DFT results

Crystal  System  Method  Remark  Result
a free-standing (111) film of 6 cation layers cut from monoclinic (P21/c) HfO2  bare, doped with 2 Y for Hf and 1 O vacancy per 49 Å² cell, dopants in the outermost cation layer  PBEsol on r2SCAN+rVV10 geometries  not checked against measurements  dopant solution energy (bixbyite Y₂O₃ consumed, monoclinic HfO₂ formed) -0.239 eV per Y; doping-induced change in the vacuum level difference (dopant-side surface minus opposite surface) -0.31 eV
unsupported (1̄11) nanosheet comprising 6 cationic layers of m-ZrO₂ (P21/c)  2×1 lateral cell (89 Å²), no adsorbates, 2 substitutional Y at Zr sites and 1 V_O, dopants in the subsurface cation layer  r2SCAN on r2SCAN+rVV10 geometries  not checked against measurements; includes a move of the O vacancy to the surface  dopant solution energy (bixbyite Y₂O₃ consumed, monoclinic ZrO₂ formed) 0.426 eV per Y; doping-induced change in the vacuum level difference (dopant-side surface minus opposite surface) -0.31 eV